First-principles data

crystal; space group; method; remark; ΔEf [eV/atom]
copper mercury lead sulfide Cu2HgPbS4; #121; rev-vdW-DF2; doubtful: it includes the strain energy of another functional's geometry; -0.3
intermetallic NbPtAg3Pd; #1; r2SCAN-L; doubtful: it includes the strain energy of another functional's geometry; -0.1
ordered Cs0.5Rb0.5CaP; #99; HSE06; -; -0.9
H1 Lu1 O1; #216; PBEsol+D3(BJ); -; -2.4
intermetallic TaMo; #12; LDA; doubtful: it includes the strain energy of another functional's geometry; -0.1
intermetallic Pb2CdBi2; #139; LDA; -; 0.3
intermetallic TaRu4Al3; #123; r2SCAN; -; -0.8
intermetallic SrPd2CdAl; #119; HSE06; -; -0.6